DFT results

* MnPt$_3$Ga$_2$ [P$\bar{3}$m1]: r2SCAN+SOC (remark: not the ground state) net magnetization 0.71 μB per atom
* Ni [Pm$\bar{3}$n]: AM05 net magnetization 0.62 μB per atom [experiment: Ni (Fm-3m): saturation moment per atom 0.616 μB (near 0 K)]